monoclinic Pb2Ti3O8 [C2/m], oxygen vacancy (V(O)), 8j site at (0.09, 0.23, 0.89) by DD-RSH-CAM (remark: further charges may be stable) → double donor level (2+/1+) above Ev 2.57 eV, double donor level (2+/1+) below Ec 1.10 eV, donor level (1+/0) above Ev 3.33 eV, donor ionization energy (1+/0) 0.34 eV